DFT results

We ran PBEsol on InP3Ti4 (P6_3/mmc) and found that its calculated energy gap is 0.0 eV. We ran r2SCAN on Sr3Ni2O5 (Immm) and found that its formation energy per atom is -2.3 eV per atom. When NdCuIn3 (I4mm) is calculated with HSE12, the density of states N(E) averaged over approximately E_F ± 0.2 eV is 0.197 states/eV per atom, the DOS spin polarization near E_F is -3.22 % and the max. atomic spin moment m_s is 3.082 μB. We ran HSE06+D3 on Ga6S3Se2Te (P3m1) (uniaxially strained by +1.5% along [1-100]) and found that its calculated minimum direct energy gap is 0.760 eV, its strain energy E_s is 1.784 meV/atom and its longitudinal stress in uniaxial tension (+) or compression (−) is 1.370 GPa. When Ag8Cu (C2/m) is calculated with r2SCAN, the formation energy per atom is 0.0 eV per atom. We ran HSE06 on ScPdSb2 (P4/nmm) and found that its calculated energy gap is 0.0 eV. When Br2La2Si (P-3m1) is calculated with rev-vdW-DF2, the arithmetic mean of the Voigt and Reuss shear moduli is 14.50 GPa, the Young's modulus (Voigt–Reuss–Hill average) is 36.65 GPa, the C11 is 63.72 GPa, the C12 is 21.81 GPa and the C13 is 15.16 GPa. We ran r2SCAN on Ge3Nb2Si3Zr (C2) and found that its average nearest-neighbor distance at the 10-coordinate Zr site is 2.802 Å. When MgCd3Ga5 (Fmm2) (+2.4% shear strain between [100] and [001]) is calculated with HSE06, the density of states N(E) averaged over approximately E_F ± 0.2 eV is 0.326 states/eV per atom, the strain energy E_s is 0.330 meV/atom and the shearing stress (τ) is 0.317 GPa. When CrN (I4/mmm) (-2% uniaxial strain along [100]) is calculated with PBEsol+DMFT, the largest long-lived d-shell local moment in the paramagnetic state is 2.651 μB and the highest instantaneous on-site magnetic moment of the d electrons is 2.904 μB. When CrPt7 (I4/mmm) is calculated with MACE-MPA-0 (machine-learned potential), the C44 is 89.02 GPa, the Poisson's ratio (Hill) is 0.358, the polycrystalline longitudinal elastic wave velocity v_l is 4.301 km/s, the transverse wave speed c_T in a polycrystalline solid is 2.025 km/s and the θ_D from elastic constants is 273.2 K. We ran r2SCAN on Al5CuRh4 (P4/mmm) and found that its lattice parameter a is 2.965 Å, its cell parameter along the c axis is 14.97 Å, its ρ_calc is 7.700 g/cm3, its average nearest-neighbor distance ⟨d_NN⟩ is 2.573 Å, its shortest Rh–neighbor distance in the first coordination shell is 2.574 Å and its longest Rh–X distance (X = first-shell neighbor) is 2.583 Å.